{"compound": "Si vacancy close to the SiO2/strained Si0.75Ge0.25(001) interface (in-plane lattice constant of Si)", "system": "in Si0.75Ge0.25, 2.0 Å from interface 2, bonded to 4 Si atoms", "method": "TASK", "remark": "one site in one model; one charge is only metastable; the defect moves or rebonds away from this site; includes a wider rearrangement of the stack; not converged with the cell's size; the same calculation in HSE06 missed its lab check", "thermodynamic charge transition level ε(0/-1) referenced to the Si0.75Ge0.25 valence band maximum [eV]": 0.91, "thermodynamic charge transition level ε(0/-2) referenced to the Si0.75Ge0.25 valence band maximum [eV]": 0.98, "thermodynamic charge transition level ε(-1/-2) referenced to the Si0.75Ge0.25 valence band maximum [eV]": 1.05}
{"compound": "interstitial H near the interface of HfO2/SiO2 on Si0.75Ge0.25(001) strained to Si", "system": "0.6 Å into the amorphous SiO2 from interface 4, the lower (001) face of Si0.75Ge0.25 against SiO2, bonded to 2 Si at charge +1, bonded to 1 Si at charge -1", "method": "HSE06", "remark": "one site in one model; a lower state of another sort isn't counted; its depth differs with its charge; this method missed its lab check", "thermodynamic charge transition level ε(0/-1) referenced to the Si0.75Ge0.25 valence band maximum [eV]": 0.78, "thermodynamic transition level (0/-1), energy below the conduction band edge of Si0.75Ge0.25 [eV]": 0.13, "thermodynamic transition level ε(0/-1) relative to the valence band maximum of amorphous HfO2 [eV]": 4.29, "E_CBM(a-HfO2) − ε(0/-1) [eV]": 1.27, "thermodynamic transition level ε(0/-1) relative to the valence band maximum of amorphous SiO2 [eV]": 4.87, "E_CBM(a-SiO2) − ε(0/-1) [eV]": 2.61}
{"compound": "a Ge vacancy near the interface of pseudomorphic Si0.75Ge0.25 on Si(001)", "system": "2.1 Å into the Si0.75Ge0.25 from interface 1, at a site bonded to 4 Si", "method": "TASK", "remark": "one site in one model; a nearby site is lower; a lower state of another sort isn't counted; the same calculation in HSE06 missed its lab check", "thermodynamic charge transition level ε(0/-1) referenced to the Si0.75Ge0.25 valence band maximum [eV]": 0.33, "thermodynamic charge transition level ε(-1/-2) referenced to the Si0.75Ge0.25 valence band maximum [eV]": 0.38}